Crystal; Theory; Remark; Result
Cl adatom on Al(110); transition-state theory on PBEsol with r²SCAN+rVV10's prefactor; the same calculation in r2SCAN+rVV10 missed its lab check on barriers; Γ_hop per path in the easiest direction at 25 °C 6e+10 s⁻¹
Na adatom on Hf(0001); transition-state theory on PBEsol; "the same calculation in r2SCAN+rVV10 missed its lab check on barriers; only a scale, as the barrier is under 3 kT"; "Γ_hop per path in the easiest direction at 25 °C 6.4e+11 s⁻¹; Γ_hop per path in the easiest direction at 100 °C 7e+11 s⁻¹; Γ_hop per path in the easiest direction at 250 °C 7.8e+11 s⁻¹; Γ_hop per path in the easiest direction at 400 °C 8.3e+11 s⁻¹"
one adsorbed Co atom on a (110)-oriented Mo substrate compressed by 3% along both in-plane directions; transition-state theory on r²SCAN+rVV10; "not checked against measurements; functionals disagree on its spin"; "Γ_hop per path in the easiest direction at 25 °C 1.9e+06 s⁻¹; Γ_hop per path in the easiest direction at 100 °C 3.2e+07 s⁻¹; Γ_hop per path in the easiest direction at 250 °C 8.2e+08 s⁻¹; Γ_hop per path in the easiest direction at 400 °C 4.9e+09 s⁻¹"